{"compound": "an SnS-type monolayer of SnTe", "system": "at -2% biaxial strain, in a form that is relaxed from a start with the two planes slid opposite ways, and the metals close together between the chalcogens, on the polar form's lattice", "method": "PBEsol", "remark": "not checked against measurements; it has no polar well", "E_tot w.r.t. the polar form [meV per 4-atom cell]": 208.20}
{"compound": "OH-terminated α-cristobalite SiO2(101) with 4.9 single Si-OH groups per nm²", "system": "band of the O-H stretch of OH bonded to Hf and Si (one mode per cell) at the reacting site before the step Hf-O-H* + SiH(NMe2)3 → Hf-O-SiH(NMe2)2* + HNMe2 (earlier: HfCl4 binds at O-H and loses Cl as HCl, then H2O replaces the grafted group's Cl with OH, releasing HCl (three times)), 1.6 nm² cell", "method": "r2SCAN+rVV10", "remark": "such values missed their lab check in r2SCAN+rVV10", "harmonic frequency ω [1/cm]": 3693, "anharmonic wavenumber ν̃_anh (Morse approximation) [1/cm]": 3501, "harmonic frequency with H replaced by D [1/cm]": 2688}
{"compound": "an intermediate of the gas-phase ligand exchange TaHI4 + BH3 → TaH2I3 + BH2I", "system": "singlet, with both the old and the new bonds", "method": "PBE0-D3(BJ)//ωB97X-D3(BJ)", "remark": "not checked against measurements", "enthalpy minus the summed enthalpies of the isolated reactants, all at 298 K [kJ mol⁻¹]": -98.9}
{"compound": "periclase (magnesium oxide)", "system": "boron–gallium defect pair (B_Mg–Ga_Mg), charge 0, atom: B with 2 O at 1.38 Å and 1 Ga at 1.91 Å, part of the defect", "method": "HSE06 ΔSCF on r2SCAN geometries", "remark": "such values missed their lab check, which had only other elements", "B 1s XPS chemical shift vs. B on the Mg site (q = +1) [eV]": -2.85}